Simulation summary

Q: What does optB88-vdW//rev-vdW-DF2 give for Si(CH3)(OC(CF3)(CHC(CF3)(O)))* → SiOC(CF3)(CHC(CF3)(O))* + CH3* on Ru(0001) (remark: not checked against measurements)?
A: The reaction energy (each species adsorbed separately) is 0.42 eV.